First-principles data

According to r²SCAN+rVV10, a wurtzite Al₀.₆₇Sc₀.₃₃N(0001) capacitor with short-circuited Pt(111) electrodes (8 cation planes thick, ordered alloy with zigzag chains of the rarer cation, fcc Pt strained to fit the film, single domain, with 1 N added for each outermost cation at its top interface, polarized away from the top interface, at the interface that the polarization points toward) (remark: not checked against measurements; an interface reacted) has a distance from the film's outermost cations to the electrode's first plane of 2.41 Å, a buckling of the electrode's first plane of 0.13 Å, a Bader charge of the nearer half of the electrode of -5.17 e/nm², a mean Bader charge of the film's outermost N of -2.18 e and a greatest height of the film's N beyond its outermost cations of -0.43 Å.